Simulation summary

[HISS] MoSn4S10 (space group C2/m), sheet, 2 layers (remark: doubtful): computed band-gap energy = 0.96 eV
[mBEEF] rhombohedral Ta6Mo (space group No. 148), (10-10) slab, film thickness 10.5 Å: computed band-gap energy = 0.00 eV
[r2SCAN+SOC] monoclinic PbCdSn2Se4 (space group No. 10), substitutional Br impurity at the Se site (next to 1 Cd, 2 Pb and 3 Sn), 1/16 substitution (remark: doubtful: it includes the strain energy of another functional's geometry): substitution energy = 0.02 eV
[PBEsol] Ti2CrCo (space group Fm-3m), neutral Cr-on-Co antisite, 32-atom cell: mean radial displacement of the defect's first coordination shell (positive outward) = 0.026 Å, max. displacement of host atoms = 0.026 Å
[MACE-MPA-0 (machine-learned potential)] hexagonal BaIr2In9 (space group No. 191), substitutional Sn impurity at the In site (10-fold site), 1/18 substitution: substitution energy = 0.03 eV
[HSE06] tetragonal VHfTaO6 (space group No. 102), (100) slab, film thickness 4.7 Å: highest spin moment of any atom = 1.555 μ_B
[MACE-MPA-0 (machine-learned potential)] hexagonal MoN (space group No. 194), substitutional Ga impurity at the Mo site (site 1 of 2), 1/16 substitution: substitution energy = 1.78 eV
[LDA] Cd3Zn2S3Se2 (space group Imm2): computed largest gap near E_F = 0.707 eV, computed energy of the lowest unoccupied state relative to the highest occupied state = 0.707 eV
[HSE06] monoclinic Ge7SSe2Te4 (space group No. 8), neutral Ge-on-Te antisite defect (site 4 of 4), 42 atoms/cell (remark: doubtful: the k-points may have missed a band edge, or a crossing of bands): computed energy of the lowest unoccupied state relative to the highest occupied state = 0.199 eV
[AM05] monoclinic LaCoC2 (space group No. 9), (010) slab, film thickness 13.5 Å: EA = 2.53 eV
[PBEsol] orthorhombic TiNi4Cu3 (space group No. 69), substitutional vanadium impurity at the Ti site, 1/4 substitution: DOS within ~0.4 eV of E_F = 0.685 states/eV per atom
[r2SCAN] tetragonal ZrPd9Sb2 (space group No. 123), neutral Pd monovacancy (site 4 of 4), 24 atoms/cell: DOS within ~0.4 eV of E_F = 0.472 states/eV per atom